{"formula": "Ag at the coincidence interface of Rh(111) with Si-terminated 3C-SiC(111)", "case": "most stable site, one solute atom per 0.75 nm², matched at 4:3 surface cells, rotated by 30°, SiC strained by 0.7% and 0.7%", "xc": "r2SCAN", "remark": "an idealized interface, with no sites tried inside the SiC", "smallest Ag-Rh spacing around the Ag solute [Å]": 2.69, "smallest Ag-C spacing around the Ag solute [Å]": 2.71, "smallest Ag-Si spacing around the Ag solute [Å]": 2.82, "net atomic charge of the Ag solute (Bader) [e]": 0.06, "Hirshfeld magnetic moment of the Ag solute [μ_B]": 0.00, "Voronoi cell volume of the Ag solute [Å^3]": 14.6}